Within r²SCAN, neutral interstitial Li (Li(i)) in In2GaN3 (space group Cc, #9) (36-atom cell, chemical potentials of the pure elements) is found to have an energy of formation of 0.8 eV.

Within r²SCAN, neutral Zn on the Ge site (Zn(Ge)) in Cu2ZnGeS2Te2 (space group Fmm2, #42) (32-atom cell, chemical potentials of the pure elements) is found to have an energy of formation of -0.9 eV.

Within PBEsol, neutral Ca on the Ba site (Ca(Ba)) in Ba2CaFeO6 (space group Fm-3m, #225) (30-atom cell, chemical potentials of the pure elements) is found to have an energy of formation of 0.7 eV.

Neutral S on the Se site (S(Se)) (next to 1 Hg and 3 Zn) in HgZn2SSe2 (space group P3m1, #156) (24-atom cell, chemical potentials of the pure elements) was studied in r²SCAN, where its energy of formation equals -0.1 eV.

Neutral Y on the Pb site (Y(Pb)) in Y5NiPb3 (space group P6_3/mcm, #193) (36-atom cell, chemical potentials of the pure elements) was studied in PET-OMat-S (machine-learned potential), where its energy of formation equals 2.2 eV.

A neutral Pt vacancy (V(Pt)) (next to 8 Al and 2 Cu) in IrPt2CuAl8 (space group C222, #21) (36-atom cell, chemical potentials of the pure elements) was studied in r²SCAN, where its energy of formation equals 2.9 eV.

A neutral As-on-In antisite (site 6 of 6) in In6NAs5 (space group P3m1) (36-atom cell, from the pure elements) was studied in r²SCAN, where its energy of formation equals 1.8 eV.

Within r²SCAN, a neutral Ta vacancy (V(Ta)) (site 2 of 3) in Ta5WC6 (space group C2/m, #12) (36-atom cell, chemical potentials of the pure elements) (remark: doubtful) is found to have an energy of formation of 2.9 eV.

A neutral S vacancy (V(S)) (site 5 of 5) in ordered SnPtS3.5Te0.5 (space group Cm, #8) (24-atom cell, chemical potentials of the pure elements) was studied in r²SCAN, where its energy of formation equals 2.2 eV.

Within HSE06, a neutral Al vacancy (V(Al)) in Ca5Zn2Al (space group Fmmm, #69) (32-atom cell, chemical potentials of the pure elements) (remark: doubtful: it includes the strain energy of another functional's geometry) is found to have an energy of formation of 1.1 eV.

A neutral Ge vacancy (V(Ge)) in ZrWGe (space group Pnma, #62) (24-atom cell, chemical potentials of the pure elements) was studied in rev-vdW-DF2, where its energy of formation equals 3.3 eV.

A neutral Pd vacancy (V(Pd)) (next to 3 Cu, 2 In and 7 Pd) in Pd4CuIn (space group C2/m, #12) (36-atom cell, chemical potentials of the pure elements) was studied in HSE06 (remark: doubtful: it includes the strain energy of another functional's geometry), where its energy of formation equals 1.3 eV.

Within vdW-DF2, neutral interstitial Li (Li(i)) in ordered InP0.125As0.75Sb0.125 (space group Fmm2, #42) (32-atom cell, chemical potentials of the pure elements) (remark: doubtful: it includes the strain energy of another functional's geometry) is found to have an energy of formation of -0.1 eV.

Within MACE-MPA-0 (machine-learned potential), a neutral Sr interstitial in Sr2IrZn (space group R3m) (28-atom cell, from the pure elements) is found to have an energy of formation of 1.5 eV.

Within PBEsol, a neutral Ga vacancy (site 5 of 6) in InGa6AlSb8 (space group P1) (32-atom cell, from the pure elements) (remark: doubtful) is found to have an energy of formation of 2.0 eV.

Within SevenNet-0 (machine-learned potential), a neutral Mg-on-Zn antisite in Mg6ZnAl (space group P3m1) (72-atom cell, from the pure elements) is found to have an energy of formation of 0.2 eV.

Within optB88-vdW, neutral Ti on the Hf site (Ti(Hf)) in Hf2TiS2Se4 (space group P-3m1, #164) (36-atom cell, chemical potentials of the pure elements) (remark: doubtful: it includes the strain energy of another functional's geometry) is found to have an energy of formation of 0.6 eV.

Neutral Ge on the Mg site (Ge(Mg)) in MgLaRu2Ge2 (space group P4mm, #99) (24-atom cell, chemical potentials of the pure elements) was studied in r²SCAN, where its energy of formation equals 1.0 eV.

Within optPBE-vdW, neutral interstitial B (B(i)) in Ni7Al (space group Fm-3m, #225) (32-atom cell, Al-rich growth conditions) (remark: doubtful: it includes the strain energy of another functional's geometry) is found to have an energy of formation of 1.0 eV.

Within PET-OMat-S (machine-learned potential), the neutral Pt self-interstitial (Pt(i)) in SrPt3P (space group C2/m, #12) (30-atom cell, chemical potentials of the pure elements) is found to have an energy of formation of 1.4 eV.

The neutral Sn self-interstitial (Sn(i)) in 2H-SnS2 (27-atom cell, S-rich growth conditions) was studied in r2SCAN+D3(BJ), where its energy of formation equals 3.5 eV.

Within MACE-MPA-0 (machine-learned potential), a neutral vanadium vacancy (Vac(V)) (site 3 of 3) in a sheet of WV3Se8 (36-atom cell, chemical potentials of the pure elements) is found to have an energy of formation of 3.5 eV.

Within BEEF-vdW, the neutral Ga self-interstitial (Ga(i)) in Sr2AgGa3Ge4 (space group P-4m2, #115) (30-atom cell, chemical potentials of the pure elements) (remark: doubtful: it includes the strain energy of another functional's geometry) is found to have an energy of formation of 1.9 eV.

Neutral Ga on the Y site (Ga(Y)) (8-fold site) in Y10Ga3As3 (space group P-62m, #189) (32-atom cell, chemical potentials of the pure elements) was studied in LDA (remark: doubtful: it includes the strain energy of another functional's geometry), where its energy of formation equals 1.0 eV.

A neutral Nb vacancy (V(Nb)) in TiNbMo2 (space group Fm-3m, #225) (32-atom cell, chemical potentials of the pure elements) was studied in PBEsol, where its energy of formation equals 3.9 eV.

A neutral Na vacancy (V(Na)) in NaLaCoWO6 (space group P2_1/m, #11) (40-atom cell, chemical potentials of the pure elements) was studied in r²SCAN, where its energy of formation equals 2.9 eV.

Within HSE06, neutral W on the Au site (W(Au)) in WPt6Au (space group P4/mmm, #123) (32-atom cell, chemical potentials of the pure elements) (remark: doubtful: it includes the strain energy of another functional's geometry) is found to have an energy of formation of -0.3 eV.

A neutral Nb vacancy (V(Nb)) (site 1 of 2) in TaNb2MoS8 (space group Pmm2, #25) (24-atom cell, chemical potentials of the pure elements) was studied in LDA (remark: doubtful: it includes the strain energy of another functional's geometry), where its energy of formation equals 6.0 eV.

Within PET-OMat-S (machine-learned potential), a neutral La vacancy in SrLa2Ag2Al7 (space group C2/m) (36-atom cell, from the pure elements) is found to have an energy of formation of 2.5 eV.

Within PET-OMAD-S (machine-learned potential), neutral Zn on the Si site (Zn(Si)) in Nb4ZnSi (space group P4/mcc, #124) (24-atom cell, chemical potentials of the pure elements) is found to have an energy of formation of 1.9 eV.

A neutral Rb interstitial in RbNaPtF6 (space group P312) (27-atom cell, from the pure elements) was studied in LDA (remark: doubtful: it includes the strain energy of another functional's geometry), where its energy of formation equals -1.6 eV.

Within PET-OMat-S (machine-learned potential), neutral Mo on the Co site (Mo(Co)) in TaMoRh3Co3 (space group P-6m2, #187) (24-atom cell, chemical potentials of the pure elements) is found to have an energy of formation of 0.7 eV.